Computed values

With r²SCAN+rVV10, we obtain for the reaction Si-C + CH3OH → Si-OCH3 + H-C of one molecule with one Si-C bond in hydrogenated a-SiCN containing 39 atom % H (Si36N22C28H54 supercell) (1.96 Å bond selected for a low-energy activated complex, first shell of 1 N and 3 C for the attacked Si, 1 H and 3 Si for the leaving C, Si–C–neighbor angles 102°, 111°, 121°) (remark: not checked against measurements; the glass is a bond-switching model) an initial-state energy (molecule next to the bond) referenced to the free gas and the bare glass of -0.29 eV.